DFT results

With PBEsol, we obtain for cubic V3P (Pm-3n) a minimum optical phonon frequency ω_min at the Γ point (imaginary modes negative) of 232.4 cm-1, a dimensionless electron–phonon coupling λel-ph of 0.294 and an electron MFP at 300 K of 5.144 nm.
Calculations on orthorhombic TiGeSi2O8 (Immm) (biaxial ε∥ = -0.8%, (001) plane) with PBEsol yield a minimum optical phonon frequency ω_min at the Γ point (imaginary modes negative) of 111.7 cm-1, a direction-averaged optical dielectric constant of 4.776 and a static refractive index n(0) averaged over directions of 2.186.
Calculations on rhombohedral ordered Cd0.2Zn0.8S0.6Te0.4 (R3m) (at p = 1 GPa) with PBEsol yield a minimum optical phonon frequency ω_min at the Γ point (imaginary modes negative) of 26.55 cm-1.
Calculations on rhombohedral ZnSc2O (R3m) (keeping the MgSc2O lattice) with HSE06 yield a minimum optical phonon frequency ω_min at the Γ point (imaginary modes negative) of 85.48 cm-1.
Calculations on tetragonal BaInGa3 (I-4m2) with PET-MAD-S 1.6 (machine-learned potential) yield a minimum optical phonon frequency ω_min at the Γ point (imaginary modes negative) of 62.05 cm-1.
Calculations on hexagonal AgCuSn (P-6m2) with SevenNet-0 (machine-learned potential) yield a minimum optical phonon frequency ω_min at the Γ point (imaginary modes negative) of 26.85 cm-1.
With MACE-MPA-0 (machine-learned potential), we obtain for RbCeS2 (R-3m) (+1.2% uniaxial strain along [1-100]) a minimum optical phonon frequency ω_min at the Γ point (imaginary modes negative) of 64.25 cm-1.
Calculations on CaSn2Te3 (P-3m1) with MACE-MPA-0 (machine-learned potential) yield a minimum optical phonon frequency ω_min at the Γ point (imaginary modes negative) of 30.63 cm-1.
With SevenNet-0 (machine-learned potential), we obtain for trigonal PbSi5C4Ge2 (P3m1) (remark: doubtful: it relaxed to a cell whose proportions differ from the given one's by over 8%) a minimum optical phonon frequency ω_min at the Γ point (imaginary modes negative) of 35.15 cm-1.
With r²SCAN+D3(BJ), we obtain for monoclinic ordered BCl1.5I1.5 (Pm) (at p = 1.5 GPa) a minimum optical phonon frequency ω_min at the Γ point (imaginary modes negative) of 32.03 cm-1.
Calculations on monoclinic Co2NiAl3 (C2/m) (ε_biax = -4.5% in the (001) plane, all other strains zero) with r2SCAN yield a minimum optical phonon frequency ω_min at the Γ point (imaginary modes negative) of 204.3 cm-1.
Calculations on Hf2IrCu (Fm-3m) (on the lattice of Hf2FeCu) with PBEsol yield a minimum optical phonon frequency ω_min at the Γ point (imaginary modes negative) of 103.5 cm-1.
Calculations on B3P2Sb (P3m1) (-0.5% biaxial strain in the (0001) plane) with r2SCAN yield a minimum optical phonon frequency ω_min at the Γ point (imaginary modes negative) of 129.4 cm-1, a direction-averaged lattice contribution to the thermal conductivity at 300 K of 150.6 W/mK, a lattice thermal conductivity perpendicular to the c axis at 300 K of 185.1 W/mK, a c-axis phonon thermal conductivity κph at T = 300 K of 81.60 W/mK and a directionally averaged lattice thermal conductivity at 300 K without isotope scattering of 174.1 W/mK.
Calculations on LaNbO4 (I41/a) with r2SCAN yield a minimum optical phonon frequency ω_min at the Γ point (imaginary modes negative) of 87.69 cm-1, a direction-averaged optical dielectric constant of 4.328, a static refractive index n(0) averaged over directions of 2.080 and a birefringence (ne − no) of -0.049. Experimentally, LaNbO4 (fergusonite, C2/c) has a refractive index of 2.187 (single crystal, greatest principal value).
Calculations on cubic MgTiIrRh (F-43m) with PBEsol yield a minimum optical phonon frequency ω_min at the Γ point (imaginary modes negative) of 182.7 cm-1.
Calculations on IrIn2 (C2/m) with HSE06 yield a minimum optical phonon frequency ω_min at the Γ point (imaginary modes negative) of 80.95 cm-1.
Calculations on orthorhombic Ag2HgSnSe2Te2 (Fmm2) with PET-OMAD-S (machine-learned potential) yield a minimum optical phonon frequency ω_min at the Γ point (imaginary modes negative) of 19.54 cm-1, a direction-averaged lattice contribution to the thermal conductivity at 300 K of 0.497 W/mK and a directionally averaged lattice thermal conductivity at 300 K without isotope scattering of 0.497 W/mK.
Calculations on monoclinic BaHBrCl (Pm) (at p = 4 GPa) with HSE06 yield a minimum optical phonon frequency ω_min at the Γ point (imaginary modes negative) of 51.17 cm-1.
With PBEsol, we obtain for rhombohedral SrCdO2 (R-3m) a minimum optical phonon frequency ω_min at the Γ point (imaginary modes negative) of 97.52 cm-1, a direction-averaged optical dielectric constant of 4.906, a static refractive index n(0) averaged over directions of 2.215 and a birefringence (ne − no) of -0.078.
Calculations on rhombohedral ordered In0.8Al0.2P0.2As0.8 (R3m) (-1% axial strain in the [11-20] direction) with PET-OMat-S (machine-learned potential) yield a minimum optical phonon frequency ω_min at the Γ point (imaginary modes negative) of 33.47 cm-1.
Calculations on tetragonal Zn4Cu (I4/mmm) with r2SCAN yield a minimum optical phonon frequency ω_min at the Γ point (imaginary modes negative) of 75.10 cm-1.
With HSE06, we obtain for orthorhombic TaW3Mo4 (Pmmm) (keeping the TaNb3Mo4 lattice) a minimum optical phonon frequency ω_min at the Γ point (imaginary modes negative) of 97.95 cm-1.
Calculations on monoclinic Mg2ZnS3 (Cc) (keeping the Mg2ZnSe3 lattice) with HSE06 yield a minimum optical phonon frequency ω_min at the Γ point (imaginary modes negative) of 87.12 cm-1.
With HSE06, we obtain for cubic MgZrIrIn (F-43m) a minimum optical phonon frequency ω_min at the Γ point (imaginary modes negative) of 131.4 cm-1.
Calculations on SrGeV2O8 (P-3) with r2SCAN yield a minimum optical phonon frequency ω_min at the Γ point (imaginary modes negative) of 42.32 cm-1, a direction-averaged optical dielectric constant of 3.692, a static refractive index n(0) averaged over directions of 1.921 and a birefringence (ne − no) of -0.066.
Calculations on rhombohedral CsLuSeTe (R3m) with r2SCAN yield a minimum optical phonon frequency ω_min at the Γ point (imaginary modes negative) of 51.20 cm-1, a direction-averaged optical dielectric constant of 5.606, a static refractive index n(0) averaged over directions of 2.368 and a birefringence (ne − no) of -0.244.
With PBEsol, we obtain for orthorhombic VFeRhPt (Pmmm) (+1% strain along the [001] axis, no transverse cell relaxation) (remark: doubtful) a minimum optical phonon frequency ω_min at the Γ point (imaginary modes negative) of 103.3 cm-1.
With PBEsol, we obtain for Hf2HgI2Br2 (C2/m) (on the lattice of Ti2HgI2Br2) a minimum optical phonon frequency ω_min at the Γ point (imaginary modes negative) of 16.80 cm-1.
Calculations on NiSi2P3 (Imm2) (+1% uniaxial strain along [100]) with r2SCAN yield a minimum optical phonon frequency ω_min at the Γ point (imaginary modes negative) of 142.0 cm-1.
With PET-MAD-S 1.6 (machine-learned potential), we obtain for hexagonal Ca3NBi (P63/mmc) a minimum optical phonon frequency ω_min at the Γ point (imaginary modes negative) of 52.48 cm-1.
Calculations on trigonal CGe3Si8 (P3m1) with PBEsol yield a minimum optical phonon frequency ω_min at the Γ point (imaginary modes negative) of 56.53 cm-1.
Calculations on Zr3HfCN3 (Amm2) with PBEsol yield a minimum optical phonon frequency ω_min at the Γ point (imaginary modes negative) of 131.9 cm-1, a dimensionless electron–phonon coupling λel-ph of 0.515 and an electron MFP at 300 K of 7.624 nm.